Computed values

When the sodium manganese boride NaMnB$_{4}$ in Pbam is calculated with DFT (r2SCAN), the site magnetic moment (max.) is 2.53 μB, the net magnetization is 0.00 T, the magnitude of the spin polarization at the Fermi level is 0.00 % and the FM stabilisation energy against the most favourable competing order is -189.3 meV per magnetic atom.
We ran r2SCAN+rVV10 on Ge$_{5}$Se$_{4}$S in C2/m and found that its rigidity modulus is 51 GPa and its modulus of elasticity in tension is 122 GPa.
When the (10-11) surface of Ti2V2AlC3 in P63/mmc is calculated with DFT (r2SCAN), the surface energy per unit area is 2.41 J m-2.
When the calcium copper platinum oxide CaCuPt$_{2}$O$_{6}$ in Cmmm (start: r²SCAN+U) is calculated with spin-polarised G0W0@r2SCAN+U (with r2SCAN+U's spin-orbit coupling added), the E(lowest unoccupied d) − E$_{C}$ (G₀W₀/r²SCAN+U, with SOC) is 0.00 eV.